At the transition-state theory on r2SCAN+rVV10 level, the reaction O-[C4H12NSi]* + HfCp2Me2 → O-Hf(C5H5)2Me* + [C4H12NSi]Me (HfCp2Me2 = bis(cyclopentadienyl)dimethylhafnium) at a full inhibitor layer of bis(dimethylamino)dimethylsilane (bound by SiMe2(NMe2)2 + H* → SiC4H12N* + C2H7N; 2.1 per nm²), less one molecule per cell, on a-SiO$_2$ with a surface OH coverage of 4.1 per nm² (1.45 nm² supercell, gas pressure 10 Pa) (remark: not checked against measurements; a higher saddle may lie on the way; from a constrained structure, not a true saddle; one patch of a glass that a learned potential made; the reference layer relaxed to a lower form; the slab has a lower form; with estimated vibrations) shows a log10 of the net rate per site in s⁻¹ at 150 °C, ignoring competing reactions of -28.4, a log10 of the net rate per site in s⁻¹ at 250 °C, ignoring competing reactions of -23.3 and a log10 of the net rate per site in s⁻¹ at 350 °C, ignoring competing reactions of -19.8.